compound & symmetry & lab value & method & calculated bandgap [eV] \\
\hline
wurtzite cadmium(II) sulfide & P6_3mc, no. 186 & band gap = 2.4 eV (greenockite) & sX-LDA & 1.76 \\